Computed values

compound & space group & system & functional & nitrogen–nitrogen bond distance in the defect centre [angstrom] & length of the shortest Si–N bond at the defect center [angstrom] \\
\hline
wurtzite AlN & #186 & $\mathrm{Si_{Al}}$–$\mathrm{N_{i}}$, charge 0, Cs symmetry & RPBE at r2SCAN's lattice & 1.481 & 1.661 \\